We ran r²SCAN on YAl₂N₃ in Imm2, No. 44 and found that its static εr is 11.